Computed values

| Compound | Case | Functional | Remark | Result |
|---|---|---|---|---|
| the reaction Al(CH3)2ClF* → Al(CH3)2F* + Cl* on Al-terminated RuAl(100) | - | RPBE//rev-vdW-DF2 | this method puts whole depositions too far uphill | surface reaction energy ΔE, each adsorbate in its own cell 0.11 eV |
| gaseous SiMe(OMe) | name: methoxo(methyl)silicon | ωB97M-V//ωB97X-D3(BJ) | - | r_rms of the orbital vacated on vertical ionisation 1.7 Å |
| non-crystalline In-Ga oxide of metal composition In:Ga = 1:5 | Ga atom (neighbours O at 1.84, 1.86 and 1.90 Å; nearest metal Ga at 2.91 Å; 1.82 Å from the defect) with the most spin in its sphere at an O vacancy (charge +1; the missing O was bonded to 3 Ga; nearest metals Ga at 1.8 Å, Ga at 1.8 Å, Ga at 2.0 Å, Ga at 3.3 Å and Ga at 3.5 Å) | r²SCAN | not checked against measurements; a learned potential made the glass; this method's Ga and In couplings were 30 to 70% too small in two measured radicals; the isotropic part lacks core polarization; this form is never the stable one in HSE06 | ⁶⁹Ga Fermi-contact hyperfine constant 2190 MHz; smallest-magnitude ⁶⁹Ga A-tensor principal value 2116 MHz; ⁶⁹Ga HFC tensor principal value of intermediate magnitude 2121 MHz; largest-magnitude principal value of the ⁶⁹Ga hyperfine tensor 2332 MHz |
| methylated amorphous SiO2 with 2.8 Si-CH3/nm² and 1.4 OH/nm² (model of SiOCH) | reaction RuCpEt(CO)2 → Ru(C5H5)Et(CO)* + CO (RuCpEt(CO)2 = dicarbonyl(cyclopentadienyl)(ethyl)ruthenium) at a full inhibitor layer of acetic acid (bound by AcOH + OH* → C2H3O2* + H2O; 0.7 per nm²), 1.45 nm² slab cell, gas phase at 10 Pa | transition-state theory on HSE06-D3(BJ)//r2SCAN+rVV10 | not checked against measurements; from a constrained structure, not a true saddle; one patch of a glass that a learned potential made; the slab may have a lower form; with estimated vibrations | log10 of the first-order rate constant for reaction of the adsorbed species, in s⁻¹, at 250 °C -9.6 |
| the gas-phase dissociation BMe(OEt)⁻ → BMe + OEt⁻ | - | ωB97M-V//ωB97X-D3(BJ) | not checked against measurements | ΔE_diss(0 K) 3.16 eV |
| isolated neutral Cr–Se atom pair | lowest state identified, atoms colliding head-on, vs. initial relative kinetic energy | scalar-relativistic CCSD(T) | not checked against measurements | classical turning point at 1000 eV 0.547 Å |
| vacancy-compensated Ca-doped Pca2₁ ZrO2, Ca on 3.12% of cation sites and vacancies on 1.56% of O sites | (111) layer strained biaxially by +3%, random alloy modelled by a single Zr31CaO63 SQS, no domain walls, long axis as 1 and polarization direction as 3, fluorite taken as the nonpolar reference | r2SCAN+rVV10 | - | e33^clamped-ion 0.56 C/m²; relaxed-ion minus clamped-ion piezoelectric constant e33 -1.87 C/m²; unrelaxed-ion elastic constant C33 404 GPa |
| wurtzite GaN co-doped with Mg (8.33% of cation sites) and Zr (8.33% of cation sites) | relaxed lattice parameters and positions (zero stress), one Ga40Mg4Zr4N48 SQS, no configurational averaging | PBEsol | not checked against measurements | thickness-extensional coupling factor squared, k_t² 4.2 % |
| gas-phase reaction Ga(OiPr) → GaH + Me2CO | - | ωB97M-V//PBE0-D3(BJ) | not checked against measurements | heat of reaction at 298 K (ΔH, negative if exothermic) 175.8 kJ mol⁻¹; reaction Gibbs free energy at 298 K and 1 bar 133 kJ mol⁻¹; reaction Gibbs free energy at 500 K and 1 bar 103 kJ mol⁻¹; reaction Gibbs free energy at 700 K and 1 bar 73 kJ mol⁻¹ |
| gas-phase formation of Ir(C2H5)Cl2 and Zn(C2H5)Cl from IrCl3 and Zn(C2H5)2 via ligand exchange | - | transition-state theory with Eckart tunneling on PW6B95-D3(BJ)//ωB97X-D3(BJ) | not checked against measurements; overstated, as the saddle lies below the reactants; strong spin-orbit coupling is left out | log10 rate constant (cm3 molecule-1 s-1, 100 °C, high-P limit) -9.6; log10 rate constant (cm3 molecule-1 s-1, 200 °C, high-P limit) -9.9; log10 rate constant (cm3 molecule-1 s-1, 300 °C, high-P limit) -10.7; log10 rate constant (cm3 molecule-1 s-1, 400 °C, high-P limit) -11.4 |
| the gas-phase reaction SiHMe(OEt)2 → SiH2Me(OEt) + MeCHO | - | ωB97M(2)//PBE0-D3(BJ) | not checked against measurements | single-step enthalpy barrier at 298 K 279.6 kJ mol⁻¹ |
| the gas-phase reaction ZrCl3(OEt) → ZrCl3(OH) + C2H4 | - | ωB97M(2)//PBE0-D3(BJ) | not checked against measurements | single-step enthalpy barrier at 298 K 248.5 kJ mol⁻¹ |
| interstitial oxygen in amorphous InGaZnO4 quenched at 3 K/ps | charge -1, with O bonded to Zn at 1.98 Å, Ga at 1.98 Å, Zn at 2.01 Å | r²SCAN | a learned potential made the glass | QTAIM charge of that O atom -0.99 e |
| monoclinic HfO2(-111) hydroxylated to 2.3 bridged and 2.3 terminal OH groups/nm² | C atom (in C13H17Hf; bonded to 3 H and C; one of 2 alike) of the adsorbed product of the step O-H* + Hf(MeCp)2Me(OMe) → O-Hf(MeCp)2Me* + MeOH, surface concentration Γ = 0.76 nm⁻² | PBEsol ΔSCF on r2SCAN+rVV10 geometries | its lab check passed, but had no case like this; the product may have lower forms | C 1s XPS binding energy referred to the vacuum level of the surface before adsorption and calibrated to a single measured peak 289.71 eV |
| otherwise bare Si(001)-(2×1) with one P atom immediately beneath the site | reaction SiH3* → SiH2* + H* (decomposition of an adsorbed fragment; the group's H moves to a surface Si atom that is three or more bonds from its site, and its Si atom bonds to a surface Si atom that is two bonds from its site) at the two atoms of one dimer (Si-SiH3 and Si-H), 2.36 nm² slab cell | rev-vdW-DF2//r2SCAN+rVV10 | not checked against measurements; a bare dimer is flat rather than buckled in some state | Δ_rE -0.71 eV; ΔE_r to the product at the lowest-energy site found -0.98 eV |
| Si-terminated hexagonal MoSi2(10-11) with adsorbed SiBr2 | - | RPBE//rev-vdW-DF2 | the same calculation in rev-vdW-DF2 missed its lab check on binding energies; some starts fell apart, so it may be short-lived | ΔG of adsorption at 200 °C and a pressure of 10 Pa, harmonic adsorbate model -0.23 eV; ΔG of adsorption at 300 °C and a pressure of 10 Pa, harmonic adsorbate model 0.04 eV; ΔG of adsorption at 400 °C and a pressure of 10 Pa, harmonic adsorbate model 0.30 eV |